Calculated properties

Calculations on a capacitor at V = 0 (film: wurtzite Al$_{0.67}$Sc$_{0.33}$N (0001), both electrodes: TiN (111) with Ti termination) (8 cation planes thick, ordered alloy with zigzag chains of the rarer cation, rock-salt TiN strained to fit the film, abrupt single-domain model, polarized from bottom to top, with one N vacancy in the outermost layer at the bottom interface, one per 55 Å², neutral cell, planes counted from the interface that the polarization points away from) with r2SCAN+rVV10 (remark: not checked against measurements; the electrode is strained by up to 5.6%) yield a mean cation Bader charge in cation plane 1 of 1.81 e, a mean cation Bader charge in cation plane 2 of 2.22 e, a mean cation Bader charge in cation plane 3 of 2.23 e, a mean cation Bader charge in cation plane 4 of 2.23 e, a mean cation Bader charge in cation plane 5 of 2.23 e and a mean cation Bader charge in cation plane 6 of 2.23 e.
Calculations on an intermediate of the gas-phase ligand swap MoCl$_5$ + Al(N(CH$_3$)$_2$)3 → Mo(N(CH$_3$)$_2$)Cl$_4$ + Al(N(CH$_3$)$_2$)2Cl (doublet, both the original and the newly formed bonds present) with ωB97X-D3(BJ) (ωB97X-V for some structures) yield an entropy at 298 K and 1 bar relative to the separated reactants of -201.1 J/(mol K).
With r2SCAN+rVV10, we obtain for a surface O atom (bonded to 3 Al, and to C of the adsorbate; level with the adsorbate-free surface's top heavy atom) beside intact adsorbed C2H2 on clean α-Al$_2$O$_3$(0001) (coverage = 0.73/nm2) a shortest bond length O-Al of 1.88 Å, a longest bond length O-Al of 2.07 Å and a bond length O-C (to the adsorbate) of 1.46 Å.
Calculations on InAlP$_2$ (P-4m2) with 6.25% Si substitution for P (1.4×10²¹ cm⁻³) (ordered alloy phase, periodic dopants in the neutral charge state, undoped r2SCAN lattice vectors, spin-orbit effects omitted) with HSE06 on r2SCAN geometries (remark: not checked against measurements; its carriers are neither clearly free nor bound; the valence band edge is ill-defined) yield a shift on doping of the lowest level into which the valence band edge splits (minority spin) of -0.311 eV, a spectral weight of the lowest level into which the valence band edge splits (minority spin) of 21 %, a shift on doping of the second-lowest level into which the valence band edge splits (minority spin) of 0.228 eV, a spectral weight of the second-lowest level into which the valence band edge splits (minority spin) of 43 %, a shift on doping of the third-lowest level into which the valence band edge splits (minority spin) of 0.815 eV and a spectral weight of the third-lowest level into which the valence band edge splits (minority spin) of 28 %.
With harmonic transition-state theory on r2SCAN+rVV10//rev-vdW-DF2, we obtain for the reaction CH* → C* + H* on Si-terminated tetragonal WSi2(112) precovered with 4.8 Cl per nm² (1.24 nm² cell) (remark: the same calculation in rev-vdW-DF2 missed its lab check on clean surfaces' barriers; the surface itself rearranges) a log10 of the forward rate constant in s⁻¹ (200 °C) of -6.0, a log10 of the forward rate constant in s⁻¹ (300 °C) of -2.6, a log10 of the forward rate constant in s⁻¹ (400 °C) of -0.2 and a log10 of the backward rate constant in s⁻¹ (300 °C, per site at unit coverages) of 7.5.
With r2SCAN, we obtain for an O atom (bonded to 2 Ga and 1 Zn; 3.94 Å from the defect) at interstitial H (charge -1; as a hydroxyl; nearest metals Zn at 2.3 Å, Ga at 2.4 Å, Ga at 2.5 Å, Zn at 2.6 Å and Ga at 3.3 Å) in non-crystalline Ga-Zn oxide of metal composition Ga:Zn = 2:1 (remark: not checked against measurements; a learned potential made the glass; it may ionize in a larger cell; metals trap two of the electrons; without the cell's charged background, about 0.2 eV higher per unit of positive charge; with the core hole its sign may differ) an initial-state O 1s binding-energy shift (relative to its element's mean in the defect-free film) of 0.16 eV and an initial-state O 1s binding-energy shift (relative to the same atom without the defect) of 0.05 eV.
Calculations on B at the bcc W Σ13 (431)[$\bar{1}$11] symmetric tilt boundary (1 solute atom per 1.02 nm²) with RPBE (remark: only its sign in r2SCAN was checked against measurements) yield a Rice-Wang change in the work of separation per solute atom (negative if embrittling) (solute at its most stable site on either fracture surface) of 0.57 eV.
Calculations on the reaction 3 Hf(N(CH3)2)4(g) + 4 NH3(g) → Hf3N4(s) + 12 CH3NCH2(g) + 12 H2(g) with RPBE//rev-vdW-DF2 (remark: this method missed its lab check, putting depositions too far uphill) yield an electronic reaction energy of 11.34 eV, a reaction free energy with each gas at 1 bar (200 °C) of -2.35 eV, a reaction free energy with each gas at 1 bar (300 °C) of -4.54 eV and a reaction free energy with each gas at 1 bar (400 °C) of -6.75 eV.
Calculations on single Ca atom on freestanding 1H-MoTe$_2$ monolayer with one Te vacancy in the top Te layer with rev-vdW-DF2 on r2SCAN+rVV10 geometries (remark: the same calculation in r2SCAN+rVV10 missed its lab check) yield a binding energy (at its deepest site, against the free atom, positive if bound) of 3.36 eV, an energy relative to the free atom (at the transition state for passing through) of 0.46 eV, an energy relative to an adatom on the pristine sheet (at its deepest site) of -2.41 eV and an energy relative to an adatom on the pristine sheet (at the transition state for passing through) of 1.41 eV.
With rev-vdW-DF2, we obtain for adsorbed CH$_3$OH → adsorbed CH$_3$O + adsorbed H on Ir(111) bearing 2.5 Me-amd ligands per nm² (1.61 nm² cell, Me-amd: N,N'-dimethylacetamidinate) (remark: this method missed its lab check on clean surfaces' barriers) an activation barrier from the adsorbed reactant of 0.67 eV and a reverse activation barrier from the separately adsorbed products of 0.55 eV.
With r2SCAN on HSE06 geometries, we obtain for a pair made of a Zr-for-Hf substitution and a F-for-O substitution in monoclinic HfO$_2$ (charge 0, spin 1/2, on the O site with 3 Hf at a mean 2.08 Å, about C1 symmetry, nucleus: Zr with 6 O at 2.13 to 2.27 Å and 1 F at 2.22 Å, part of the defect and with the most spin) (remark: hardly checked against measurements for such a metal; much of the isotropic part may be the PAW potential's error; the isotropic part is numerically unsure by about 3 MHz; the orbital term is left out, and may be large; the isotropic part lacks core polarization; in a test radical the isotropic part was over 25% off the all-electron value) an isotropic ⁹¹Zr hyperfine coupling a of 98.1 MHz.
With r2SCAN with a full core hole, we obtain for an O atom (neighbours Zn at 1.90 Å (which has 4 O), Zn at 2.01 Å (4 O), Zn at 2.03 Å (4 O), In at 2.29 Å (5 O); 3.36 Å from the defect) at an O vacancy (charge +2; the missing O was bonded to 2 In and 2 Zn; nearest metals In at 2.1 Å, Zn at 2.4 Å, In at 2.6 Å, Zn at 2.8 Å and Zn at 2.8 Å) in a-In–Ga–Zn–O with cation ratio In:Ga:Zn = 5:1:3 (spectrum broadened by 1 eV, photon energies calibrated using the experimental ZnO peak) (remark: such values missed their lab check; a learned potential made the glass; includes a lasting rearrangement of the glass) an onset of the O K-edge absorption (where the cross-section reaches 0.25 Mb) of 531.64 eV, a centroid of the O K-edge absorption (over 528 to 548 eV) of 538.53 eV, a peak energy of the O K-edge absorption (1st of 3 peaks) of 533.7 eV, a peak energy of the O K-edge absorption (2nd of 3 peaks) of 536.9 eV and a peak energy of the O K-edge absorption (3rd of 3 peaks) of 547.0 eV.
Calculations on a Fe-for-Zn substitution in ZnO (total spin moment of 5 μB in the +1 charge state and 4 μB in the 0 charge state) with HISS (remark: this method missed its lab check) yield a transition level above valence band (+1/0) of 2.65 eV and a transition level below conduction band (+1/0) of 0.81 eV. Experiment gives ZnO (P63mc) a defect level below the conduction band of 0.2 eV (for Fe, donor, Fe on Zn site, E2 level, apparent energy lowered by electric field, DLTS).
With r2SCAN, we obtain for Ni$_2$Si in Pnma (structure type Co$_2$Si, lattice parameters b < a < c, [001] tensile test under uniaxial stress conditions) a volume change (at 1% tensile strain) of 0.3 %, a volume change (at 2.5% tensile strain) of 0.8 %, a volume change (at 5% tensile strain) of 1.5 %, a volume change (at 7.5% tensile strain) of 2.2 %, a volume change (at 10% tensile strain) of 3.0 % and a volume change (at 12.5% tensile strain) of 3.9 %.
With DD-PBE0 on HSE06 geometries, we obtain for Cd on Ga's site next to Mn on Ga's site in wurtzite GaN in P63mc (charge +1, spin 1, about Cs symmetry, nucleus: N with 1 Mn at 1.74 Å, 2 Ga at 2.01 Å and 1 Cd at 2.28 Å, 1.74 Å from the atom with the most spin) an isotropic ¹⁴N hyperfine coupling a of -2.94 MHz, an axial ¹⁴N hyperfine coupling b (A∥ = a + 2b) of -1.96 MHz, a quadrupole coupling eQVzz/h of ¹⁴N of 1.01 MHz and a net spin on the atom (in its Voronoi cell) of -0.023 electrons.
With r2SCAN-D4/SMD//B3LYP-D4, we obtain for the aqueous cleavage of the Si-O bond of Si(OH)3-OAs(OH)2 (a cluster model of arsenic-doped oxide) by F⁻ with NH4⁺ (3 further explicit waters, etchant at 1 mol/L, its parts already together, associative path) (remark: this method missed its lab check) a Gibbs energy barrier at 25 °C (largest rise from the reactants or any minimum reached first) of 40.7 kJ/mol and a log10 of the Eyring rate per bond in s⁻¹ (25 °C, 1 mol/L of preassociated etchant) of 5.7.
With PBE0-D3(BJ)//ωB97X-D3(BJ), we obtain for the gas-phase dissociative ionization e⁻ + NbCl5(OMe2) → NbCl5 + Me2O⁺ + 2 e⁻ (remark: not checked against measurements) a thermochemical threshold energy at 0 K of 10.28 eV.
With HSE06, we obtain for a Zn-for-Ga substitution in GaSb (most stable configuration of each charge state) (remark: not checked against measurements) a change in formation energy at a hydrostatic volume change of -1.5% (charge -1, Fermi level at the valence band top) of -11 meV, a change in formation energy at a hydrostatic volume change of +1.5% (charge -1, Fermi level at the valence band top) of 9 meV, a change in formation energy at -2% biaxial strain in the (001) plane (charge -1, Fermi level at the valence band top) of -102 meV, a change in formation energy at +2% biaxial strain in the (001) plane (charge -1, Fermi level at the valence band top) of -130 meV, a change in formation energy at -1% strain under uniaxial stress along [110] (charge -1, Fermi level at the valence band top) of -65 meV and a change in formation energy at +1% strain under uniaxial stress along [110] (charge -1, Fermi level at the valence band top) of -30 meV.
Calculations on CH$_3$CO(ads) → CH$_3$(ads) + CO(ads) on Rh(100) with r2SCAN+rVV10//rev-vdW-DF2 (remark: the same calculation in rev-vdW-DF2 missed its lab check) yield an activation barrier from the adsorbed reactant of 1.03 eV.
Calculations on a Zn atom (bonded to 4 O; 3.94 Å from the defect) at an O vacancy holding two H (charge 0; as two H on metals; the missing O was bonded to 2 In and 1 Zn; nearest metals Zn at 1.8 Å, In at 1.9 Å, In at 2.4 Å, In at 3.1 Å and Zn at 3.6 Å) in non-crystalline In-Zn oxide of metal composition In:Zn = 1:2 with HSE06 on r2SCAN geometries (remark: such values missed their lab check; a learned potential made the glass; the sign means little, as η is near 1) yield a quadrupole coupling C_Q of ⁶⁷Zn of -26.2 MHz.
Calculations on a pair made of an As vacancy and a Te-for-As substitution in GaAs (total spin moment of 0 μB in the +2 charge state and 1 μB in the +1 charge state) with r2SCAN (remark: one charge is never the lowest (negative U); such energies were too low in their lab check) yield a vertical emission energy if radiative (electron capture at charge +2) of 0.12 eV and a vertical photoionization energy (hole release from charge +2) of 0.84 eV.
With HSE06 on r2SCAN geometries, we obtain for an O atom (bonded to 3 Ga; 3.05 Å from the defect) at an O vacancy holding one H (charge -1; as H on metal; the missing O was bonded to 1 In and 2 Ga; nearest metals Ga at 1.7 Å, In at 1.8 Å, Ga at 2.2 Å, Ga at 3.2 Å and Ga at 3.3 Å) in non-crystalline In-Ga oxide of metal composition In:Ga = 1:5 (remark: such values missed their lab check; a learned potential made the glass; metals trap two of the electrons, and in HSE06 such forms are almost never as stable as charge +1) a quadrupole coupling C_Q of ¹⁷O of 6.89 MHz.
With a collision-limit estimate on CCSD(T)//PBE0-D3(BJ), we obtain for the gas-phase reaction NiI2 → NiI + I (remark: not checked against measurements; spin-orbit coupling is treated only roughly; the program warned about an electronic state) a log10 of an upper bound on the high-pressure rate constant in s⁻¹ (200 °C) of -10.2, a log10 of an upper bound on the high-pressure rate constant in s⁻¹ (300 °C) of -5.5 and a log10 of an upper bound on the high-pressure rate constant in s⁻¹ (400 °C) of -2.3.
With r2SCAN, we obtain for a Zn atom (bonded to 4 O; 2.86 Å from the defect) at an O vacancy holding one H (charge +1; as H on metal; the missing O was bonded to 4 Zn; nearest metals Zn at 2.0 Å, Zn at 2.0 Å, Zn at 2.9 Å, Zn at 2.9 Å and Zn at 3.3 Å) in a-In–Ga–Zn–O with cation ratio In:Ga:Zn = 1:3:6 (remark: such values missed their lab check; a learned potential made the glass) a quadrupole coupling C_Q of ⁶⁷Zn of 28.0 MHz and a field-gradient asymmetry η of 0.47.
Calculations on gaseous S(NMe2)2 (name: bis(dimethylamido)sulfur) with r2SCAN-D4//ωB97X-D3(BJ) (remark: not checked against measurements) yield a vertical ionization energy of 7.74 eV and an adiabatic ionization energy of 6.99 eV.
With dielectric-dependent range-separated hybrid r2SCAN, we obtain for substrate-free 1L 2H-MoS$_2$ containing an intralayer W interstitial (remark: a charge is only barely stable) a most stable charge with Fermi level in mid gap of 0.00 e, a highest stable charge of 1 e and a lowest stable charge of -1 e.
With r2SCAN+rVV10 on rev-vdW-DF2 geometries, we obtain for an ordered monolayer of the thiol C18H38S (R-SH → RS* + ½ H2, R = octadecyl) on (110) face of bare copper (5.58 molecules per square nanometre, with 1 in the computational cell) (remark: not checked against measurements; without the metal adatoms that real thiolates bind; a thicker slab binds a little more weakly) a reaction energy per molecule (from the uncoated surface and the gas, negative if favourable) of -3.10 eV.
Calculations on a pair made of a Zn-for-Al substitution and an Y-for-Al substitution in AlN (charge -1, atom: Zn with 4 N at 2.01 to 2.02 Å, part of the defect) with r2SCAN ΔSCF (remark: such values missed their lab check, which had only other elements) yield a core-level Zn 2p binding-energy shift (relative to Zn on Al's site at charge -1) of 0.08 eV, an initial-state part of the Zn 2p shift (relative to Zn on Al's site at charge -1) of 0.18 eV and a final-state (screening) part of the Zn 2p shift (relative to Zn on Al's site at charge -1) of -0.10 eV.
Calculations on solid In(C8H18PS2)3 (C8H18PS2 has SMILES CC(C)CP(=S)([S-])CC(C)C) (molecular crystal, space group R-3, 2 formula units per primitive cell) with r2SCAN-D4//rev-vdW-DF2 (remark: the same calculation in rev-vdW-DF2 missed its lab check on differences between like compounds) yield a static sublimation energy (no vibrations) of 179.3 kJ/mol, a sublimation enthalpy at 298 K of 176.5 kJ/mol and a D4 dispersion part of the static sublimation energy of 123.4 kJ/mol.
With HSE06, we obtain for a pair made of a Si-for-Ga substitution and a Li-for-Ga substitution in β-Ga$_2$O$_3$ in C2/m (charge +1, spin 1, on the Ga site with 4 O at a mean 1.84 Å and the Ga site with 4 O at a mean 1.84 Å, about C1 symmetry, nucleus: O with 2 Ga at 1.90 to 2.01 Å and 1 Li at 1.95 Å, 2.95 Å from the atom with the most spin) an isotropic ¹⁷O hyperfine coupling a of -30.0 MHz, an axial ¹⁷O hyperfine coupling b (A∥ = a + 2b) of -63.3 MHz, a quadrupole coupling eQVzz/h of ¹⁷O of -12.4 MHz, a field-gradient asymmetry η of 0.49, a net spin on the atom (in its Voronoi cell) of 0.832 electrons and a net s spin on the atom (in its PAW sphere) of 0.013 electrons.
With r2SCAN+rVV10//rev-vdW-DF2, we obtain for CHC* → CH* + C* on an Si-terminated (210) surface of HfSi, with the axis convention b < c < a (remark: not checked against measurements; the surface itself rearranges) a reaction energy (each species adsorbed separately) of 0.36 eV.
Calculations on Al$_3$Sc in Pm$\bar{3}$m (L12 phase, under P = −2 GPa, tensile loading along [100], remaining stress components relaxed, stress and strain referred to the hydrostatic state) with r2SCAN yield a strain enthalpy (at 1% tensile strain) of 1.0 meV/atom, a strain enthalpy (at 2.5% tensile strain) of 6.0 meV/atom, a strain enthalpy (at 5% tensile strain) of 22.7 meV/atom, a strain enthalpy (at 7.5% tensile strain) of 48.1 meV/atom and a strain enthalpy (at 10% tensile strain) of 80.0 meV/atom.